Computed values

With r2SCAN, we obtain for the (110) surface of Fe3Co3Ni in I4mm (film thickness 8.7 Å) a work function φ of 4.39 eV. With PBEsol, we obtain for the (100) surface of MgPtPd4 in Cmmm (7.8 Å film) a work function φ of 4.81 eV.